Simulation summary

Calculations on tricarbonyl(trimethylenemethane)ruthenium adsorbed on a full inhibitor layer of benzenethiol (bound by PhSH + NH2* → C6H5S* + NH3; 3.4 per nm²), less one molecule per cell, on amorphous Si3N4 with 4.3 NH2 and 4.3 NH per nm² (1.16 nm² cell) with transition-state theory on r²SCAN+rVV10 (remark: not checked against measurements; one patch of a glass that a learned potential made; the slab has a lower form; with estimated vibrations) yield a log10 of the rate constant for non-dissociative desorption in s⁻¹ at 150 °C of 12.6.
With DFT-r2SCAN, we obtain for an O atom (bonded to 4 In; 2.91 Å from the defect) at an O vacancy holding two H (charge +2; as one H on metal and a hydroxyl; the missing O was bonded to 2 In and 1 Zn; nearest metals In at 2.0 Å, In at 2.1 Å, Zn at 2.3 Å, In at 3.2 Å and Zn at 3.3 Å) in amorphous In-Ga-Zn oxide (In:Ga:Zn = 5:1:3) (remark: such values missed their lab check; a learned potential made the glass) a C_Q(¹⁷O) of -2.67 MHz and an electric-field-gradient (EFG) asymmetry η of 0.77.
Calculations on a 0°-aligned WSe₂ bilayer undergoing interlayer slip from AbA-BcB to AbA-CaC stacking (ε_xx = ε_yy = +2%, atomic planes listed from the bottom, A/B/C for anions and a/b/c for cations) with r²SCAN+rVV10 (remark: not checked against measurements) yield a line energy of a shear domain wall in the Frenkel-Kontorova model of 0.876 eV/nm, an energy per unit length of a tensile strain soliton (FK model) of 1.389 eV/nm and a tensile DW width (FK model) of 6.51 nm.
Calculations on an isolated neutral Ca–Cu atom pair (for the lowest-energy unrestricted determinant found) with scalar-relativistic r²SCAN yield a S² expectation value at an internuclear distance of 1.1 Å of 0.77, a S² expectation value at an internuclear distance of 1.2 Å of 0.77, a S² expectation value at an internuclear distance of 1.3 Å of 0.77, a S² expectation value at an internuclear distance of 1.4 Å of 0.77, a S² expectation value at an internuclear distance of 1.5 Å of 0.77 and a S² expectation value at an internuclear distance of 1.6 Å of 0.76.
Calculations on a Cl atom (bonded to Si, and to Ti of the surface; one of 2 alike) of intact adsorbed SiHCl3 on pristine C54 TiSi₂(001) (surface coverage 0.64 nm⁻²) with r²SCAN on r²SCAN+rVV10 geometries (remark: the thin slab distorts; the surface is metastable, as it has a lower form; at best metastable, as a reacted form is lower) yield a Bader effective charge of chlorine in the ground state of -0.77 e, a Bader charge of Cl with the core hole (hole charge included) of -0.17 e and a core-hole-induced increase in the adsorbate's Bader electron count (overestimates CT) of 0.69.
With harmonic transition-state theory on r²SCAN+rVV10//rev-vdW-DF2, we obtain for conversion of the ring species cyclo[C(CHCH)CHCHCHCHCH]* to cyclo[C(CHC)CHCHCHCHCH]* with release of H* onto Ru(101̄5) (remark: the same calculation in rev-vdW-DF2 missed its lab check on barriers) a log10 of the forward rate constant in s⁻¹ at 200 °C of 10.4, a log10 of the forward rate constant in s⁻¹ at 300 °C of 11.0, a log10 of the forward rate constant in s⁻¹ at 400 °C of 11.4 and a log10 of the reverse rate constant in s⁻¹ at 300 °C, per site at unit coverages of 5.0.
With DFT-PBEsol, we obtain for In-doped wurtzite Al₀.₆₇Sc₀.₃₃N with In on 2.08% of cation sites (cell and ions relaxed to zero stress, single Al₃₁Sc₁₆InN₄₈ SQS cell) (remark: the same calculation in r2SCAN+rVV10 missed its lab check) an electromechanical coupling coefficient k_t² of 23.4 %.
With HSE06-D3(BJ)//r²SCAN+rVV10, we obtain for the reaction [C4H10O2Si]H* + HfCp(NMe2)3 → [C4H10O2Si]Hf(C5H5)(NMe2)2* + HNMe2 (HfCp(NMe2)3 = (cyclopentadienyl)tris(dimethylamido)hafnium) at a full inhibitor layer of butyltrihydroxysilane (bound by Si(nBu)(OH)3 + H* → SiC4H11O2* + H2O; 2.8 per nm²), less one molecule per cell, on a-SiO₂ (4.1 OH/nm²) (in-plane cell area 1.45 nm²) (remark: not checked against measurements; one patch of a glass that a learned potential made; the slab has a lower form) an energy of the transition state with respect to the separated reactants of -0.99 eV, a ΔE, separated reactants → adsorbed products of -1.94 eV and an overall energy change of reaction from isolated reactants to isolated products of -1.47 eV.
Calculations on the gas-phase reaction MoOF4 + SiH(OSiH3)3 → MoH(OSi(OSiH3)3)F4 (second reactant: a molecular model of a hydride; surface modeled: silica) with transition-state theory with Eckart tunneling on PBE0-D3(BJ)//ωB97X-D3(BJ) (remark: not checked against measurements) yield a log10 of the bimolecular rate constant in cm³/(molecule·s) at 100 °C (high-pressure limit) of -31.6, a log10 of the bimolecular rate constant in cm³/(molecule·s) at 200 °C (high-pressure limit) of -28.2, a log10 of the bimolecular rate constant in cm³/(molecule·s) at 300 °C (high-pressure limit) of -25.9 and a log10 of the bimolecular rate constant in cm³/(molecule·s) at 400 °C (high-pressure limit) of -24.3.
With transition-state theory on rev-vdW-DF2//r²SCAN+rVV10 (no better than guessing on published processes), we obtain for the initial uptake of tetrakis(dimethylamido)hafnium after the inhibitor p-toluidine (100 Pa; a full layer wherever it stays) on bare W(110) versus amorphous Si₃N₄ with 4.3 NH₂ and 4.3 NH per nm² (partial pressure of the precursor: 10 Pa) (remark: this method missed its lab check on sticking probabilities; first steps on ideal surfaces, not a film's selectivity; one patch of a glass that a learned potential made; the slab has a lower form; this approach missed its lab check on selectivity) a log10 of the ratio of the uptake rate on W(110) to that on Si₃N₄ at 150 °C of -4.3, a log10 of the ratio of the uptake rate on W(110) to that on Si₃N₄ at 250 °C of -3.5 and a log10 of the ratio of the uptake rate on W(110) to that on Si₃N₄ at 350 °C of -3.0.
Calculations on an isolated neutral H–Cl atom pair (lowest state found, referenced to the free atoms) with scalar-relativistic Hartree-Fock (remark: not checked against measurements) yield an interatomic potential energy U(r) at r = 0.05 Å of 3524.9 eV, an interatomic potential energy U(r) at r = 0.07 Å of 2261.7 eV, an interatomic potential energy U(r) at r = 0.1 Å of 1355.4 eV, an interatomic potential energy U(r) at r = 0.125 Å of 956.5 eV, an interatomic potential energy U(r) at r = 0.15 Å of 707.6 eV and an interatomic potential energy U(r) at r = 0.2 Å of 429.1 eV.
Calculations on polar orthorhombic ZrO₂ (space group 29) with a cation-site Ge fraction of 6.25% (ε = -3% (biaxial), (001) film, Zr₃₀Ge₂O₆₄ SQS supercell, uniform P reversal along the tetragonal-mediated path) with r²SCAN+rVV10 yield a transition-state cell volume normalized per cation site of 32.43 Å³ and a calculated energy gap (at the transition state) of 4.31 eV.
With optB88-vdW//rev-vdW-DF2, we obtain for Ti(CH₂)Cl₃(ads) on Al₃Ti(110) with Al termination (remark: the same calculation in rev-vdW-DF2 missed its lab check; some starts fell apart, so it may be short-lived) a formation energy ΔE_f with respect to solid titanium and gaseous CH₄, HCl and H₂ of -4.84 eV.
Calculations on a surface Ir atom (bonded to 9 Ir, and to O of the adsorbate; 0.1 Å above the adsorbate-free surface's top heavy atom; one of 2 alike) beside the adsorbed product of the step H2O → OH* + H* (H2O dissociates at a bond to H) on pristine iridium (111) substrate (surface coverage 0.98 nm⁻²) with r²SCAN on r²SCAN+rVV10 geometries (remark: the product may have lower forms) yield a Bader effective charge of iridium in the ground state of 0.15 e and a Bader charge of Ir with the core hole (hole charge included) of -0.01 e.
Calculations on the C11b WSi2(110) / one sheet of graphene / C11b WSi2(110) junction (stack given bottom to top, 4:13:4 coincidence cells, strain up to 1.2%, sequential in-plane rotations 16° then 16° of the close-packed rows relative to the layer below, sheet referenced to its zigzag rows) with r²SCAN+rVV10 (remark: an idealized interface; a lower structure may exist) yield an interlayer spacing (between the lower WSi2 and the graphene) of 3.39 Å, a shortest Si-C distance (between the lower WSi2 and the graphene) of 3.36 Å and a shortest W-C distance (between the lower WSi2 and the graphene) of 3.44 Å.
With PBEsol at r²SCAN's lattice, we obtain for gallium replacing hafnium next to the hydrogen interstitial in monoclinic HfZrO₄ (Pc) (polar orthorhombic phase, Hf and Zr in alternate (001) planes, charge 0, C1 symmetry, local vibrational mode: the highest of 2, mainly a stretch of O-H) an ω_harm of 3219 cm⁻¹.